Formula, Symmetry, Case, Functional, Remark, Result, lab value
L10 VIr, P4/mmm, -, r2SCAN+SOC, -, electronic density of states near the Fermi level (within about 0.2 eV) 1.071 states/eV per atom, -
PtCu2, P-3m1, -, PET-OMat-S (machine-learned potential), -, mean atomic volume 13.3 Å3/atom, -
Mg2AgAu3Hg10, Cm, -, OFR2, -, electronic density of states near the Fermi level (within about 0.4 eV) 0.314 states/eV per atom, -
Cs2CuTe2, C2/m, -, r2SCAN meta-GGA, -, electronic density of states near the Fermi level (within about 0.2 eV) 0.420 states/eV per atom, -
PdSBr, C2/m, -, HSE12, -, computed energy gap 1.71 eV, -
cubic Ti3Sb, -, -, WC, -, electronic density of states near the Fermi level (within about 0.2 eV) 1.695 states/eV per atom, -
Fe2WCSn, P4/mmm, -, WC, -, electronic density of states near the Fermi level (within about 0.2 eV) 0.633 states/eV per atom; spin polarization near the Fermi level -43.32 %; maximum atom-resolved spin moment 1.824 μB, -
CaMgAg2Al2, P-3m1, -, SevenNet-0 (machine-learned potential), doubtful: it relaxed to a cell whose proportions differ from the given one's by over 8%, formation energy from the elements -0.24 eV atom⁻¹, -
C6F4Cl2, P2_1/c, -, rVV10, -, frequency of the lowest Γ-point optical mode (negative values denote imaginary frequencies) 20.39 cm⁻¹, -
Pt2SiGe2, R3m, -, DFT-LDA, -, electronic density of states near the Fermi level (within about 0.2 eV) 0.412 states/eV per atom, -
ScHf3C2Te2, P3m1, -, r2SCAN meta-GGA, -, electronic density of states near the Fermi level (within about 0.4 eV) 0.305 states/eV per atom, -
Nb2TaVSi4Sb4, I4mm, -, PET-OMat-S (machine-learned potential), -, compression modulus 134 GPa, -
RuCu4Ni4, I4/mmm, -, DFT (PBEsol), -, mean atomic volume 11.2 Å3/atom, -
CaHfN2, P4/nmm, -, MS2, -, formation energy from the elements -1.40 eV atom⁻¹, -
MgPd5Hg2, I4/mmm, -, PET-MAD-S 1.6 (machine-learned potential), -, frequency of the lowest Γ-point optical mode (negative values denote imaginary frequencies) 85.43 cm⁻¹, -
RbPbBi, P6_3mc, -, DFT-LDA, without LO-TO splitting, highest-frequency Γ mode without LO–TO splitting 126 cm⁻¹, -
Bi3SbS2Te4, R3m, -, PBEsol+D3(BJ), -, "computed direct gap E_g,dir 0.620 eV", -
Sr2MgH6, P-3m1, -, DFT-LDA, -, mean atomic volume 11.4 Å3/atom, -
BaTiO3, P3m1, -, LAK, -, formation energy from the elements -2.87 eV atom⁻¹, "BaTiO3 (tetragonal, P4mm): formation enthalpy -1641 kJ/mol"
LiSb3O4Br2, Amm2, -, HSE06 hybrid DFT, -, Debye temperature from elastic constants 282.0 K, -
Cr8Ta, I4/mmm, -, DFT (PBEsol), -, mean atomic volume 11.9 Å3/atom, -
CsCl-type VRu, -, -, HSE06 hybrid DFT, -, compression modulus 288 GPa, -
Pb2CdO2I2, C2/m, -, vdW-DF-cx, without LO-TO splitting, highest-frequency Γ mode without LO–TO splitting 454 cm⁻¹, -
Gd3ZrO, P-4m2, -, DFT (PBEsol), -, formation energy from the elements -1.15 eV atom⁻¹, -
Li2MgI4, Imma, -, DFT-LDA, doubtful: it includes the strain energy of another functional's geometry, total-energy difference E − E(ordered Cmmm) 49.96 meV per atom, -
CaCu5AlGa, Cmcm, -, DFT (PBEsol), -, mean atomic volume 14.4 Å3/atom, -
Ta2V2C3, R3m, -, DFT (PBEsol), -, formation energy from the elements -0.51 eV atom⁻¹, -
Li2AgF3, P-3m1, -, r2SCANh, -, computed energy gap 3.49 eV, -
RhAu8, I4/mmm, "+3% uniaxial strain along [001], other dimensions held", r2SCAN meta-GGA, -, electronic density of states near the Fermi level (within about 0.2 eV) 0.452 states/eV per atom; strain energy E_s 7.668 meV per atom; uniaxial stress (tension positive) 4.879 GPa, -
URh2Si2, I4/mmm, -, OFR2, doubtful: it includes the strain energy of another functional's geometry, formation energy from the elements -0.81 eV atom⁻¹, -
TiWN, P4/nmm, -, DFT (PBEsol), -, formation energy from the elements -1.13 eV atom⁻¹, -
In3Al3P2As4, P3m1, +0.75% biaxial strain in the (0001) plane, HSE06 hybrid DFT, -, electron band mass 0.10 mₑ, -